Simulation summary

Compound, Space group, Case, Theory, Remark, N↑ − N↓ in the atom's Voronoi cell [electrons]
3C-silicon carbide, F-43m, "Fe-for-Si substitution (FeSi), 3C polytype, charge +2, spin 1, about Td symmetry, nucleus: Si with 4 C at 1.88 to 1.90 Å, 6.17 Å from the atom with the most spin, mean of 12 alike", r2SCAN on HSE06 geometries, may be spin-contaminated, 0.000
germanium, -, "Cd at a substitutional site (CdGe), at the measured lattice, charge -1, spin 1/2, about Cs symmetry, nucleus: Cd with 4 Ge at 2.51 to 2.58 Å, part of the defect, 2.58 Å from the atom with the most spin", PBEsol on HSE06 geometries, probably depends on the cell's size; sensitive to the k-mesh, 0.058
HZO, Pc, "C–Ti complex (CO–TiHf), polar orthorhombic phase, Hf and Zr in alternate (001) planes, charge +1, spin 1/2, on the O site with 2 Hf and 1 Zr at a mean 2.11 Å, about C1 symmetry, nucleus: Hf with 6 O at 2.10 to 2.29 Å and 1 C at 2.29 Å, 2.29 Å from the atom with the most spin", r2SCAN on HSE06 geometries, this charge is never the stable one, 0.054
orthorhombic disilicon dinitride oxide, Cmc2_1, "B–F complex (BSi–FO), charge -1, spin 1/2, about C1 symmetry, nucleus: Si with 1 F at 1.69 Å and 3 N at 1.79 to 1.91 Å, with the most spin", DD-PBE0 on HSE06 geometries, this charge is never the stable one, 0.553